r²SCAN+SOC run on TaWS₂Se₂ in Cm, ultrathin sheet, layer count 2 finished: density of states within about 0.2 eV of the Fermi energy = 0.407 states/eV per atom
r²SCAN+D3(BJ)-ATM run on ZrVSb in I4/mmm, (001)-oriented surface, 14.3 Å thick film finished: density of states within about 0.2 eV of the Fermi energy = 0.716 states/eV per atom
r2SCAN meta-GGA run on NbRu₃Ge₂ in P4/mmm, (110)-oriented surface, 8.5 Å thick film finished: density of states within about 0.2 eV of the Fermi energy = 0.407 states/eV per atom
r²SCAN+SOC run on RuPdGa2 in Fm-3m, (110) surface, 10.7 Å film (remark: doubtful) finished: density of states within about 0.2 eV of the Fermi energy = 0.402 states/eV per atom
HISS run on CrMnAl2, (110) film, about 10 Å thick finished: density of states within about 0.2 eV of the Fermi energy = 0.211 states/eV per atom
optPBE-vdW run on WCo₃Al₂ in P4/mmm, (110)-oriented surface, 7.7 Å thick film finished: density of states within about 0.2 eV of the Fermi energy = 0.838 states/eV per atom
DFT (PBEsol) run on YRh₂B₂C in I4/mmm, (100)-oriented surface, 9.4 Å thick film finished: density of states within about 0.2 eV of the Fermi energy = 0.315 states/eV per atom
HSE06 hybrid DFT run on MnSi₂, (001)-oriented film, roughly 15 Å in thickness, outermost Si sites occupied by Sn finished: density of states within about 0.2 eV of the Fermi energy = 0.277 states/eV per atom, electron spin polarization in an energy window around EF = -62.01 %, largest on-site spin moment = 2.789 μB
vdW-DF2 run on Ge9C in Imm2, (100) surface, 5.8 Å film finished: density of states within about 0.2 eV of the Fermi energy = 0.369 states/eV per atom
DFT (PBEsol) run on Sr3Co2O4Cl2, (101) film, about 8 Å thick finished: density of states within about 0.2 eV of the Fermi energy = 0.390 states/eV per atom, electron spin polarization in an energy window around EF = -85.25 %, largest on-site spin moment = 2.147 μB
DFT-LDA run on BaCuGe₃, (100)-oriented film, thickness ≈ 9 Å, indices referred to the ordered cell (remark: doubtful) finished: density of states within about 0.2 eV of the Fermi energy = 0.301 states/eV per atom
r2SCAN meta-GGA run on CaPtGe in Imm2 finished: density of states within about 0.2 eV of the Fermi energy = 0.339 states/eV per atom
DFT (PBEsol) run on LaScNiP₂ in P6₃mc finished: density of states within about 0.2 eV of the Fermi energy = 0.152 states/eV per atom, shear modulus (VRH average) = 70.93 GPa, E_VRH = 176.6 GPa, C11 = 206.4 GPa, C12 = 80.44 GPa, C13 = 69.11 GPa
HSE06 hybrid DFT run on CrIr₂ in Cmcm, (001)-oriented surface, 10.6 Å thick film finished: density of states within about 0.2 eV of the Fermi energy = 0.780 states/eV per atom
optPBE-vdW run on LiSnS2 in R-3m finished: density of states within about 0.2 eV of the Fermi energy = 0.369 states/eV per atom, average vF = 4.813 10⁵ m/s
HSE06 hybrid DFT run on Mg₂Ru₂P in P4/mbm, (100)-oriented surface, 12.0 Å thick film finished: density of states within about 0.2 eV of the Fermi energy = 0.202 states/eV per atom
optB88-vdW run on MgTi2Ir2, (101) film, about 11 Å thick (on the ordered crystal's own axes), with Ru for the outermost Ir finished: density of states within about 0.2 eV of the Fermi energy = 0.710 states/eV per atom
r²SCAN+SOC run on Sc₂PdAu in P4/mmm (remark: doubtful) finished: density of states within about 0.2 eV of the Fermi energy = 0.584 states/eV per atom
r2SCAN meta-GGA run on Zn₃Al in P4/mmm, (110)-oriented surface, 11.8 Å thick film finished: density of states within about 0.2 eV of the Fermi energy = 0.307 states/eV per atom
DFT (PBEsol) run on LaNiO₃ in C2/c finished: density of states within about 0.2 eV of the Fermi energy = 0.382 states/eV per atom, electron spin polarization in an energy window around EF = -16.49 %
r²SCAN+SOC run on La₄AgZn₂Al in R3̄m, (101̄0)-oriented surface, 6.1 Å thick film finished: density of states within about 0.2 eV of the Fermi energy = 0.882 states/eV per atom
DFT (PBEsol) run on CrRh₃, (100)-oriented film, roughly 8 Å in thickness, outermost Cr sites occupied by Ga finished: density of states within about 0.2 eV of the Fermi energy = 1.177 states/eV per atom, electron spin polarization in an energy window around EF = 20.95 %, largest on-site spin moment = 1.143 μB
rVV10 run on BaCuSi in P4/nmm, (100)-oriented surface, 10.4 Å thick film finished: density of states within about 0.2 eV of the Fermi energy = 0.459 states/eV per atom
HSE12s run on Sc₃O in P6₃22, (112̄0)-oriented surface, 13.9 Å thick film finished: density of states within about 0.2 eV of the Fermi energy = 0.824 states/eV per atom